(Fe<sub>x</sub>Rh<sub>1−x</sub>)<sub>2</sub>O<sub>3</sub> (x = 0.25) in R-3c, #167, random alloy by r²SCAN+U -> net spin moment 0.00 μB/atom
MnRuSi in Pnma by r²SCAN + SOC -> orbital moments (spins along a, Mn) 0.021 μB, orbital moments (spins along a, Ru) 0.013 μB, orbital moments (spins along b, Mn) 0.021 μB
Cu<sub>2</sub>CdSiSe<sub>3</sub>S in Cm, #8 by GW (G₀W₀@r²SCAN) -> calculated least direct gap 1.72 eV, calculated band gap with spin-orbit coupling 1.70 eV, calculated least direct gap with spin-orbit coupling 1.70 eV
AuNbS2 in P-6m2, 197Au Mössbauer spectrum by r2SCAN -> quadrupole splitting (Au) -4.36 mm/s, field gradient Vzz (Au) -41.1 ×10²¹ V/m², field gradient's asymmetry (Au) 0.00
Cu2HfSeS2 in C2/m, holes by r²SCAN + SOC (remark: The undoped crystal's own electrons and holes change the coefficient by 10 μV/K or more up to 10¹⁹ per cm³ at 900 K, and the second set's often at heavier doping and lower temperature too. Those values hang on the gap, and on giving electrons and holes the same relaxation time. r2SCAN usually makes a gap too narrow) -> highest power factor over relaxation time (300 K) 11 ×10¹⁰ W/(m K² s)
Ba<sub>3</sub>V<sub>2</sub>S<sub>7</sub> in P6<sub>3</sub>, #173 by r²SCAN+rVV10 shifted to the HSE06 gap -> direct absorption at 589 nm 7.9 per μm
Mn4CoRu3 in P4/mmm by r²SCAN + SOC -> magnetic anisotropy constant 0.24 MJ/m³, magnetic anisotropy energy 0.032 meV per magnetic atom, magnetic anisotropy field 0.41 T
SrPd<sub>3</sub>AuIn in P-6m2, #187 by r2SCAN -> field gradient's asymmetry (Pd) 0.03
Fe2CrO5 in Cmcm by r2SCAN -> Curie Weiss temperature -740 K
double perovskite Ba<sub>2</sub>YOsO<sub>6</sub> by r²SCAN + SOC -> magnetic anisotropy constant 1.95 MJ/m³, magnetic anisotropy energy 1.8 meV per magnetic atom
Ba<sub>2</sub>RhPtGe in P4/nmm, #129 by r2SCAN -> field gradient Vzz (Rh) -1.68 ×10²¹ V/m², field gradient Vzz (Pt) 7.15 ×10²¹ V/m², field gradient's asymmetry (Pt) 0.00
Ca<sub>2</sub>IrN<sub>2</sub> in I4/mmm, #139 by r2SCAN -> Curie Weiss temperature 25 K, magnon bandwidth 116 meV, fastest magnon speed 28 km/s
InTe<sub>2</sub> in C2/m, #12 by r²SCAN+rVV10 -> elastic constant (C15) 2.5 GPa, elastic constant (C35) 1.3 GPa
InAlN<sub>2</sub> in I-42d, #122, antisite indium on the aluminum sublattice, equilibrated with the crystal's decomposition phases by r²SCAN with HSE06 band edges -> formation energy with Fermi level at valence band top (charge +1) 0.57 eV, formation energy with Fermi level at valence band top (charge 0) 0.35 eV
MgHgO<sub>2</sub> in C2/c, #15 by r2SCAN -> quadrupole coupling size (Hg) 643 MHz, highest NQR line (Hg) 322 MHz
IrPt<sub>2</sub>Au in R-3m, #166, 193Ir Mössbauer spectrum by r2SCAN -> quadrupole splitting (Ir) 0.25 mm/s, field gradient Vzz (Ir) 1.65 ×10²¹ V/m², field gradient's asymmetry (Ir) 0.00